Simulation summary

At the PBEsol level, SrPb4SeS4 (Imm2, No. 44) shows a mixing energy relative to SrPb4Se5 and SrPb4S5 in the Immm structure of -0.870 meV/atom.

At the HSE06 level, SrPb4Se2S3 (Immm) shows a mixing energy relative to SrPb4Se5 and SrPb4S5 in the Immm structure of 15.65 meV/atom.